Q: What does DFT-r2SCAN give for a C vacancy near the interface of nitrided SiO2 on the polar faces of 4H-SiC (3.8 Å into the 4H-SiC from interface 1, the Si face, (0001), of 4H-SiC against nitrided SiO2, at a site bonded to 4 Si) (remark: one site in one model; the same calculation in HSE06 missed its lab check)?
A: The +2/+1 CTL referenced to the 4H-SiC VBM is 1.03 eV, the +1/0 CTL referenced to the 4H-SiC VBM is 1.31 eV and the 0/-2 CTL referenced to the 4H-SiC VBM is 2.11 eV.